Relaxed structures from a DFT study of these cases:
- HfCl4 adsorbed on a full inhibitor layer of butyltrihydroxysilane (bound by Si(nBu)(OH)3 → SiC4H11O3* + ½ H2; 5.4 per nm²) on bare Cu(111)
- the reaction HfCl4 → HfCl3* + Cl* at a full inhibitor layer of butyltrihydroxysilane (bound by Si(nBu)(OH)3 → SiC4H11O3* + ½ H2; 5.4 per nm²) on bare Cu(111)
- HfCl4 adsorbed on a full inhibitor layer of butyltrihydroxysilane (bound by Si(nBu)(OH)3 → SiC4H11O3* + ½ H2; 5.4 per nm²), less one molecule per cell, on bare Cu(111)
- the reaction HfCl4 → HfCl3* + Cl* at a full inhibitor layer of butyltrihydroxysilane (bound by Si(nBu)(OH)3 → SiC4H11O3* + ½ H2; 5.4 per nm²), less one molecule per cell, on bare Cu(111)

They can include metastable forms and reference structures, such as a clean host or a free molecule. Learned potentials proposed many of the starting structures, and made any amorphous part.

A slab (C28Cl4Cu108H77HfO21Si7), relaxed in r2SCAN+rVV10 with the first 54 atoms held:
246
Lattice="13.0813 0 0 -6.5407 11.3288 0 0 0 32.5" pbc="T T F"
Cu 2.907 0 6
Cu 7.267 0 6
Cu 11.628 0 6
Cu 0.727 1.259 6
Cu 5.087 1.259 6
Cu 9.448 1.259 6
Cu -1.454 2.518 6
Cu 2.907 2.518 6
Cu 7.267 2.518 6
Cu 0.727 3.776 6
Cu 5.087 3.776 6
Cu 9.448 3.776 6
Cu -1.454 5.035 6
Cu 2.907 5.035 6
Cu 7.267 5.035 6
Cu -3.634 6.294 6
Cu 0.727 6.294 6
Cu 5.087 6.294 6
Cu -1.454 7.553 6
Cu 2.907 7.553 6
Cu 7.267 7.553 6
Cu -3.634 8.811 6
Cu 0.727 8.811 6
Cu 5.087 8.811 6
Cu -5.814 10.07 6
Cu -1.453 10.07 6
Cu 2.907 10.07 6
Cu 1.454 0 8.056
Cu 5.814 0 8.056
Cu 10.174 0 8.056
Cu -0.727 1.259 8.056
Cu 3.634 1.259 8.056
Cu 7.994 1.259 8.056
Cu 1.454 2.518 8.056
Cu 5.814 2.518 8.056
Cu 10.174 2.518 8.056
Cu -0.727 3.776 8.056
Cu 3.634 3.776 8.056
Cu 7.994 3.776 8.056
Cu -2.907 5.035 8.056
Cu 1.454 5.035 8.056
Cu 5.814 5.035 8.056
Cu -0.727 6.294 8.056
Cu 3.634 6.294 8.056
Cu 7.994 6.294 8.056
Cu -2.907 7.553 8.056
Cu 1.454 7.553 8.056
Cu 5.814 7.553 8.056
Cu -5.087 8.811 8.056
Cu -0.727 8.811 8.056
Cu 3.634 8.811 8.056
Cu -2.907 10.07 8.056
Cu 1.454 10.07 8.056
Cu 5.814 10.07 8.056
Cu 2.161 1.229 10.117
Cu 6.549 1.247 10.087
Cu 10.908 1.24 10.112
Cu -0.023 2.479 10.117
Cu 4.356 2.524 10.082
Cu 8.709 2.523 10.107
Cu 2.167 3.765 10.07
Cu 6.529 3.751 10.113
Cu -0.037 5.021 10.081
Cu 8.725 5.037 10.101
Cu -2.212 6.26 10.123
Cu 2.187 6.262 10.106
Cu 6.522 6.3 10.101
Cu -0.011 7.54 10.074
Cu 4.351 7.538 10.11
Cu -2.205 8.797 10.111
Cu 2.164 8.792 10.074
Cu 6.54 8.807 10.078
Cu 4.362 10.048 10.109
Cu -0.011 10.058 10.066
Cu -2.202 11.306 10.096
Cu 2.173 11.301 10.088
Cu 6.537 11.32 10.143
Cu 10.899 3.753 10.153
Cu 4.355 5.016 10.154
Cu 8.715 7.549 10.152
Cu -4.35 10.056 10.161
Cu 5.072 1.244 12.03
Cu 0.688 3.774 12.041
Cu 9.432 1.205 12.064
Cu 2.9 2.517 12.051
Cu 9.397 3.783 12.12
Cu 7.244 5.038 12.05
Cu 0.692 6.284 12.084
Cu -1.45 7.532 12.08
Cu 2.857 7.506 12.103
Cu 7.273 7.561 12.137
Cu 0.682 8.761 12.091
Cu 5.082 8.791 12.108
Cu 2.886 10.049 12.094
Cu -5.777 10.068 12.125
Cu -1.448 10.055 12.103
Cu 0.727 11.302 12.094
Cu 2.929 0.031 12.235
Cu 0.73 1.278 12.215
Cu 7.265 2.467 12.169
Cu 11.613 2.48 12.2
Cu 5.102 3.719 12.19
Cu -1.426 5.047 12.204
Cu 2.822 5.002 12.176
Cu 5.049 6.253 12.164
Cu 9.42 6.33 12.202
Cu 5.085 11.279 12.164
Cu -3.582 8.821 12.27
O 6.3 8.468 13.667
O 9.47 3.8 14.105
O 2.75 4.38 14.139
Cl 2.814 8.674 14.107
Cl -0.074 10.211 14.117
O 3.152 0.297 14.235
O 7.18 2.213 14.175
O 11.313 2.3 14.162
H 10.268 3.06 14.203
O 5.149 3.778 14.193
O 5.049 6.298 14.223
O 9.298 6.402 14.157
O 5.051 10.996 14.213
O 0.86 1.565 14.291
H 3.717 4.062 14.298
O -1.443 5.246 14.419
H 5.209 5.33 14.428
H -3.109 10.153 14.41
H 7.997 1.796 14.54
O -3.165 9.145 14.502
H 5.915 10.641 14.542
H 0.652 2.454 14.695
H -1.132 6.144 14.689
O 9.324 0.84 14.888
Si 10.007 5.149 14.865
H 8.051 6.659 14.872
Si 5.947 7.505 14.945
H -5.136 9.657 14.933
H 4.425 1.033 14.988
Si 10.969 0.98 15.019
Si 1.829 0.536 15.142
H -0.287 4.264 15.138
Si 5.946 2.741 15.163
O 1.335 6.358 15.196
O -5.61 10.468 15.171
H 8.93 0.096 15.402
O 0.546 3.853 15.475
Si 1.862 4.848 15.456
O 7.314 6.867 15.548
O -1.148 7.722 15.487
O 5.027 1.496 15.617
Hf 0.764 8.132 15.76
Si -2.468 8.626 15.922
H 4.668 9.238 16.14
H 8.663 7.536 16.417
C 5.061 8.252 16.399
H 7.539 3.977 16.532
H 4.17 7.642 16.595
C 6.564 3.527 16.717
H 3.528 3.659 16.689
C 9.868 4.869 16.698
C 11.599 1.012 16.76
H -0.688 1.769 16.775
H 9.6 3.81 16.793
O -3.569 7.833 16.799
Cl 1.859 10.105 16.824
H -0.792 10.226 16.802
H 12.102 0.053 16.927
C 2.094 1.121 16.888
C 2.956 4.569 16.924
H 3.699 5.379 16.925
H -2.354 10.893 16.944
H 3.141 1.419 16.996
H 1.511 2.036 17.03
H 5.904 4.37 16.959
H 8.999 5.423 17.063
C -1.821 9.947 17.062
H -1.196 4.464 17.388
H -1.63 6.159 17.432
H 6.776 9.01 17.46
C -2.018 5.157 17.611
H 7.277 1.719 17.699
C 5.922 8.358 17.666
H 10.038 2.158 17.769
H -4.358 10.469 17.794
C 10.649 1.265 17.937
C 6.62 2.572 17.915
H 6.35 7.38 17.915
C 1.723 0.113 17.988
H 9.945 0.435 18.028
Cl 0.752 7.422 18.014
H -5.893 11.259 17.975
H 5.627 2.136 18.069
H 1.558 3.682 18.329
C 2.363 4.426 18.329
C -1.866 9.51 18.538
H 1.901 5.363 18.632
H -1.575 8.462 18.645
H 4.579 9.777 18.575
H 3.486 7.483 18.73
C 5.145 8.886 18.872
H -2.896 9.558 18.9
H 3.812 3.043 19.122
H 8.127 3.549 19.095
C -2.407 5.026 19.08
H 0.07 10.266 19.068
C 11.417 1.417 19.247
H -1.054 2.328 19.205
C 7.078 3.253 19.199
H 10.252 4.029 19.242
H 5.315 0.089 19.291
H 12.122 0.584 19.333
H 6.517 4.185 19.331
H 4.264 4.729 19.264
H -3.216 5.736 19.288
C 2.122 0.601 19.375
H 3.21 0.725 19.413
C 3.419 4.039 19.357
C -0.963 10.362 19.42
H 1.698 1.599 19.533
C 4.196 7.856 19.47
H 5.856 9.208 19.64
H -0.414 4.592 19.827
H 4.756 7.004 19.865
C -1.257 5.252 20.05
H -0.888 6.277 19.993
H 7.41 1.41 20.296
H 3.609 8.278 20.288
H -4.513 9.983 20.339
H 9.792 2.251 20.426
C 6.898 2.367 20.424
C 10.517 1.436 20.473
C -4.873 11.003 20.495
H 9.954 0.502 20.551
H 5.839 2.15 20.591
H -5.963 10.96 20.551
C 2.888 4.075 20.782
H 2.036 3.401 20.906
C -1.046 9.976 20.889
H 2.55 5.081 21.042
H -0.74 8.937 21.033
H -1.566 5.062 21.08
H 7.289 2.839 21.328
H -2.067 10.075 21.266
H 11.095 1.557 21.391
H 2.035 0.013 21.465
H 3.652 3.78 21.504
H -0.4 10.603 21.507

A slab (C28Cu108H77O21Si7), relaxed in r2SCAN+rVV10 with the first 54 atoms held:
241
Lattice="13.0813 0 0 -6.5407 11.3288 0 0 0 30" pbc="T T F"
Cu 2.907 0 6
Cu 7.267 0 6
Cu 11.628 0 6
Cu 0.727 1.259 6
Cu 5.087 1.259 6
Cu 9.448 1.259 6
Cu -1.454 2.518 6
Cu 2.907 2.518 6
Cu 7.267 2.518 6
Cu 0.727 3.776 6
Cu 5.087 3.776 6
Cu 9.448 3.776 6
Cu -1.454 5.035 6
Cu 2.907 5.035 6
Cu 7.267 5.035 6
Cu -3.634 6.294 6
Cu 0.727 6.294 6
Cu 5.087 6.294 6
Cu -1.454 7.553 6
Cu 2.907 7.553 6
Cu 7.267 7.553 6
Cu -3.634 8.811 6
Cu 0.727 8.811 6
Cu 5.087 8.811 6
Cu -5.814 10.07 6
Cu -1.453 10.07 6
Cu 2.907 10.07 6
Cu 1.454 0 8.056
Cu 5.814 0 8.056
Cu 10.174 0 8.056
Cu -0.727 1.259 8.056
Cu 3.634 1.259 8.056
Cu 7.994 1.259 8.056
Cu 1.454 2.518 8.056
Cu 5.814 2.518 8.056
Cu 10.174 2.518 8.056
Cu -0.727 3.776 8.056
Cu 3.634 3.776 8.056
Cu 7.994 3.776 8.056
Cu -2.907 5.035 8.056
Cu 1.454 5.035 8.056
Cu 5.814 5.035 8.056
Cu -0.727 6.294 8.056
Cu 3.634 6.294 8.056
Cu 7.994 6.294 8.056
Cu -2.907 7.553 8.056
Cu 1.454 7.553 8.056
Cu 5.814 7.553 8.056
Cu -5.087 8.811 8.056
Cu -0.727 8.811 8.056
Cu 3.634 8.811 8.056
Cu -2.907 10.07 8.056
Cu 1.454 10.07 8.056
Cu 5.814 10.07 8.056
Cu 2.168 8.784 10.05
Cu 8.733 0.011 10.075
Cu 10.903 1.236 10.102
Cu 6.54 1.25 10.079
Cu -0.03 2.488 10.123
Cu 4.33 2.518 10.123
Cu 8.722 2.518 10.135
Cu 6.532 3.734 10.12
Cu 2.167 3.754 10.092
Cu -0.037 5.036 10.104
Cu 4.363 5.001 10.141
Cu 8.731 5.038 10.107
Cu 2.167 6.267 10.067
Cu 6.524 6.286 10.1
Cu -0.007 7.518 10.118
Cu 4.36 7.516 10.1
Cu 8.7 7.536 10.111
Cu -2.167 8.789 10.098
Cu 6.536 8.803 10.084
Cu 4.369 10.037 10.083
Cu -4.357 10.086 10.099
Cu -0.019 10.055 10.074
Cu -2.202 11.301 10.101
Cu 6.539 11.324 10.117
Cu 2.169 1.258 10.163
Cu 10.895 3.77 10.16
Cu -2.201 6.284 10.167
Cu 5.087 1.232 12.033
Cu 2.872 10.025 12.05
Cu 9.461 1.195 12.131
Cu 0.661 3.741 12.052
Cu 2.899 5.033 12.084
Cu 7.241 5.02 12.054
Cu 0.718 6.3 12.143
Cu 2.882 7.566 12.069
Cu 7.268 7.557 12.135
Cu -3.608 8.84 12.057
Cu 0.765 8.809 12.087
Cu 5.029 8.77 12.126
Cu -5.762 10.056 12.094
Cu -1.407 10.065 12.136
Cu 5.1 11.228 12.105
Cu 0.753 11.281 12.061
Cu 2.914 0.021 12.22
Cu 0.684 1.25 12.206
Cu 7.283 2.429 12.186
Cu 2.874 2.548 12.218
Cu 11.586 2.48 12.187
Cu 5.132 3.691 12.217
Cu 9.369 3.82 12.154
Cu -1.469 5.033 12.227
Cu 5.054 6.225 12.17
Cu 9.396 6.372 12.208
Cu -1.421 7.581 12.168
O 6.17 8.226 13.645
O 1.771 5.603 13.667
O 10.519 1.779 13.873
O 4.975 10.719 14.141
O 3.124 0.313 14.212
O 7.18 1.784 14.227
O 5.311 3.567 14.241
O -1.495 5.224 14.244
O 4.948 6.043 14.234
O 9.217 6.47 14.19
O -1.399 10.197 14.162
O 0.617 1.295 14.291
H 9.751 3.011 14.311
O 9.264 3.893 14.26
O -0.801 7.696 14.307
H -2.226 10.8 14.275
O 2.792 3.24 14.402
H 5.185 5.079 14.417
H -0.987 6.713 14.449
H 3.789 3.375 14.457
H 5.848 10.406 14.484
H 7.814 1.141 14.609
H 0.491 2.246 14.596
H 2.322 10.525 14.563
H -0.431 4.292 14.761
Si -3.02 5.235 14.827
Si 10.634 0.551 14.921
Si 1.829 4.511 14.86
Si 5.75 7.325 14.934
H -3.435 7.784 14.928
O 0.383 3.734 15.014
O -5.589 10.24 14.96
Si 1.753 0.363 15.062
H -5.057 9.451 15.142
Si 6.086 2.549 15.238
H 7.846 6.644 15.159
Si -1.513 8.901 15.182
O 2.564 11.257 15.152
H 4.355 1.135 15.284
O -3.089 8.579 15.445
O 7.066 6.818 15.741
O 5.049 1.472 15.884
H 3.573 7.888 15.853
H 4.643 9.254 15.944
C 4.598 8.178 16.118
H 7.425 4.281 16.172
H 3.366 5.672 16.338
H 0.371 9.734 16.435
H 12.031 1.77 16.511
C 2.358 5.261 16.467
C 11.339 0.925 16.592
C 6.982 3.385 16.615
C -3.027 5.353 16.687
H 1.709 6.129 16.652
C -0.64 9.417 16.725
H 11.97 0.058 16.842
C 1.995 0.814 16.846
H 2.904 1.413 16.935
H 7.826 2.749 16.914
H -3.245 6.399 16.937
H -1.144 10.351 17.013
H 9.188 4.796 17.052
H 1.173 1.454 17.184
H -1.515 3.872 17.206
H -0.921 5.513 17.192
H -3.697 10.207 17.364
H 3.011 3.472 17.479
C -1.79 4.902 17.466
H 5.329 4.417 17.554
C 4.853 7.923 17.606
H 9.507 0.45 17.661
C 10.345 1.152 17.738
H 9.908 2.155 17.658
C 2.327 4.308 17.663
H 0.068 7.619 17.704
H 1.329 3.866 17.765
H 4.947 6.85 17.811
H -5.386 10.37 17.77
C -4.434 10.915 17.763
C 6.174 3.783 17.852
H 5.822 8.355 17.884
C -0.574 8.48 17.929
H -1.568 8.07 18.147
H 2.806 8.016 18.241
H 3.612 9.568 18.2
H 5.736 2.892 18.317
H 7.399 5.456 18.396
C 3.753 8.517 18.479
H 3.7 5.45 18.837
C 7.036 4.533 18.863
H 0.927 9.646 18.93
C -2.03 4.994 18.97
C 2.722 4.979 18.97
C 11.005 0.994 19.103
H 7.925 3.925 19.072
H 3.447 0.486 19.176
H 11.845 1.693 19.179
H 10.21 4.342 19.23
H 2.028 5.8 19.183
H -2.358 6.012 19.212
C -0.043 9.193 19.17
C -4.048 11.275 19.192
H 4.902 11.319 19.165
H -0.716 10.026 19.407
H 1.754 0.647 19.6
H -0.473 3.62 19.584
H 0.014 5.31 19.595
H -3.19 9.352 19.7
C -0.815 4.634 19.805
H 3.49 3.208 19.945
H 5.456 5.486 20.004
C 4.035 8.412 19.97
C 2.775 4.011 20.142
H -4.889 9.511 20.135
C -3.938 10.049 20.087
H 9.208 0.496 20.203
H 9.613 2.212 20.237
C 6.332 4.858 20.171
H 0.827 7.489 20.189
H 4.973 8.912 20.227
C 10.038 1.205 20.258
H 1.8 3.551 20.316
H 4.125 7.369 20.284
C 0.096 8.28 20.379
H -0.855 7.8 20.621
H 3.24 8.869 20.563
H 5.992 3.95 20.676
H -1.025 4.688 20.876
H 6.994 5.395 20.854
H 3.08 4.51 21.064
H -3.651 10.313 21.106
H 10.529 1.071 21.223
H 0.427 8.829 21.262

A slab (C28Cl4Cu108H77HfO21Si7), relaxed in r2SCAN+rVV10 with the first 54 atoms held:
246
Lattice="13.0813 0 0 -6.5407 11.3288 0 0 0 32.5" pbc="T T F"
Cu 2.907 0 6
Cu 7.267 0 6
Cu 11.628 0 6
Cu 0.727 1.259 6
Cu 5.087 1.259 6
Cu 9.448 1.259 6
Cu -1.454 2.518 6
Cu 2.907 2.518 6
Cu 7.267 2.518 6
Cu 0.727 3.776 6
Cu 5.087 3.776 6
Cu 9.448 3.776 6
Cu -1.454 5.035 6
Cu 2.907 5.035 6
Cu 7.267 5.035 6
Cu -3.634 6.294 6
Cu 0.727 6.294 6
Cu 5.087 6.294 6
Cu -1.454 7.553 6
Cu 2.907 7.553 6
Cu 7.267 7.553 6
Cu -3.634 8.811 6
Cu 0.727 8.811 6
Cu 5.087 8.811 6
Cu -5.814 10.07 6
Cu -1.453 10.07 6
Cu 2.907 10.07 6
Cu 1.454 0 8.056
Cu 5.814 0 8.056
Cu 10.174 0 8.056
Cu -0.727 1.259 8.056
Cu 3.634 1.259 8.056
Cu 7.994 1.259 8.056
Cu 1.454 2.518 8.056
Cu 5.814 2.518 8.056
Cu 10.174 2.518 8.056
Cu -0.727 3.776 8.056
Cu 3.634 3.776 8.056
Cu 7.994 3.776 8.056
Cu -2.907 5.035 8.056
Cu 1.454 5.035 8.056
Cu 5.814 5.035 8.056
Cu -0.727 6.294 8.056
Cu 3.634 6.294 8.056
Cu 7.994 6.294 8.056
Cu -2.907 7.553 8.056
Cu 1.454 7.553 8.056
Cu 5.814 7.553 8.056
Cu -5.087 8.811 8.056
Cu -0.727 8.811 8.056
Cu 3.634 8.811 8.056
Cu -2.907 10.07 8.056
Cu 1.454 10.07 8.056
Cu 5.814 10.07 8.056
Cu 2.152 1.219 10.103
Cu 10.915 1.242 10.115
Cu 6.548 1.276 10.076
Cu -0.026 2.476 10.135
Cu 4.349 2.509 10.062
Cu 8.718 2.549 10.105
Cu 2.162 3.761 10.069
Cu 6.542 3.784 10.146
Cu -0.021 5.022 10.076
Cu 4.338 4.986 10.115
Cu -2.197 6.259 10.115
Cu 2.197 6.269 10.119
Cu 6.522 6.272 10.119
Cu 4.349 7.528 10.119
Cu 8.712 7.541 10.132
Cu 0 7.555 10.086
Cu -2.197 8.8 10.113
Cu 2.176 8.791 10.104
Cu 6.523 8.792 10.071
Cu -4.368 10.047 10.069
Cu 4.348 10.041 10.15
Cu -0.015 10.061 10.08
Cu -2.196 11.296 10.096
Cu 2.179 11.316 10.058
Cu 6.511 11.319 10.122
Cu 10.906 3.752 10.171
Cu 8.714 5.048 10.161
Cu 7.224 0.065 12.034
Cu 5.049 1.216 12.037
Cu 9.455 1.264 12.02
Cu 2.871 2.471 12.043
Cu 7.266 10.063 12.031
Cu 0.691 3.749 12.052
Cu 5.085 3.653 12.134
Cu 4.991 6.18 12.093
Cu 0.72 6.303 12.071
Cu -1.433 7.567 12.089
Cu 7.27 7.565 12.099
Cu 0.692 8.77 12.137
Cu 2.887 10.074 12.129
Cu -3.618 11.322 12.139
Cu 0.714 1.238 12.203
Cu 7.306 2.519 12.156
Cu 9.458 3.83 12.178
Cu 2.802 4.973 12.182
Cu -1.373 5.057 12.18
Cu 7.264 5.061 12.216
Cu -3.589 6.382 12.204
Cu 2.871 7.529 12.175
Cu -3.631 8.84 12.156
Cu 5.092 8.752 12.158
Cu -1.436 10.051 12.175
Cu 5.058 11.263 12.21
Cu 11.625 2.466 12.278
O 6.309 8.018 13.807
O -4.065 10.295 13.841
Cl 1.207 10.296 13.892
O 7.321 2.272 14.147
O 5.009 3.389 14.141
O 2.604 4.018 14.135
O 4.835 5.844 14.106
O 0.96 1.022 14.234
O 9.688 4.03 14.176
H 4.974 4.84 14.228
O -3.445 6.635 14.212
O 11.387 2.315 14.309
H 10.366 3.233 14.312
H 3.549 3.645 14.256
O 4.702 11.011 14.259
O -1.145 5.252 14.389
H 8.206 6.092 14.439
H -2.635 10.121 14.373
O 7.304 5.648 14.466
Cl 3.179 8.019 14.515
H 8.135 1.895 14.581
O -1.663 10.009 14.612
H 6.749 9.149 14.701
H 5.461 10.499 14.666
H 0.817 1.846 14.772
H -0.413 5.742 14.818
Si 6.076 6.711 14.756
Si -2.724 5.359 14.898
H 5.27 0.322 15.008
Si -4.997 10.979 14.991
Si 5.997 2.534 15.112
H -0.302 3.396 15.126
Si 10.945 1.034 15.186
O 6.825 9.974 15.28
O 9.305 1.163 15.378
H -3.242 7.823 15.398
O 5.3 1.139 15.543
O 0.543 3.231 15.586
Si 1.804 4.288 15.564
O 1.267 5.815 15.585
H 8.927 0.386 15.835
O -0.281 8.114 15.828
Si -1.547 9.135 16.028
O -2.958 8.345 16.186
Hf 1.528 7.682 16.271
H 3.314 0.425 16.508
H 7.459 3.888 16.479
C 5.76 7.153 16.53
H 5.285 8.142 16.525
C 2.245 0.219 16.611
H 3.507 2.977 16.744
C 6.512 3.377 16.683
C -2.943 5.229 16.734
H -0.344 1.247 16.835
H 1.796 1.209 16.766
C 11.723 0.837 16.86
H 5.802 4.17 16.943
H 9.636 4.268 16.907
H 4.993 6.464 16.907
C 2.903 3.861 16.984
H 9.41 5.997 17.012
H 7.777 7.759 17.026
H 5.294 11.091 17.045
H 3.613 4.689 17.107
Cl 2.323 9.89 17.1
H -0.235 10.581 17.447
H -1.061 4.488 17.523
H -1.16 6.238 17.456
C 6.964 7.179 17.476
H 7.365 1.614 17.62
H 7.341 6.159 17.612
C -1.208 10.096 17.564
C -1.741 5.336 17.675
H -1.922 10.906 17.703
H -4.067 9.728 17.765
C -4.595 10.681 17.842
C 6.662 2.419 17.87
H 10.755 2.519 17.856
H -5.66 10.431 17.856
C 10.965 1.458 18.04
H 5.706 1.919 18.063
H 9.992 0.969 18.152
H 1.574 2.716 18.242
C 2.159 3.638 18.307
H 1.436 4.44 18.473
Cl 1.929 6.943 18.487
H -0.53 8.331 18.646
H 6.233 8.787 18.693
C 6.635 7.778 18.842
C -1.19 9.193 18.804
H 8.121 3.56 18.959
H -2.189 8.773 18.971
C 2.305 0.051 19.149
H 3.348 0.384 19.113
C 7.132 3.119 19.137
C -2.2 5.377 19.13
H 1.705 0.96 19.238
H 4.689 6.851 19.151
C 11.755 1.321 19.339
H -0.425 1.943 19.269
H 6.459 3.957 19.346
H 10.163 4.565 19.293
H -2.758 6.307 19.292
H 12.107 0.286 19.429
H 3.798 2.729 19.361
H 7.566 7.899 19.403
C 3.109 3.571 19.497
H 3.727 4.476 19.5
C 5.648 6.959 19.661
H 6.042 5.96 19.862
H 0.276 10.333 19.868
H -0.548 4.302 20.021
H -0.322 6.049 19.977
H 7.816 1.321 20.132
C -1.061 5.261 20.13
C -0.721 9.921 20.058
H -1.378 10.779 20.243
C 7.181 2.186 20.337
H -3.864 9.6 20.337
C -4.456 10.517 20.383
H 10.542 2.703 20.495
H -5.506 10.228 20.477
C 10.957 1.696 20.579
H 6.183 1.809 20.575
H 5.447 7.435 20.623
H 10.123 1.007 20.726
H 1.729 2.573 20.849
C 2.382 3.45 20.829
H 1.759 4.33 21.009
H 0.017 8.193 21.132
H 7.572 2.686 21.225
H -1.421 5.33 21.159
C -0.684 9.017 21.281
H -4.173 11.05 21.293
H 11.577 1.668 21.477
H -1.668 8.582 21.479
H 3.083 3.361 21.66
H -0.375 9.561 22.175
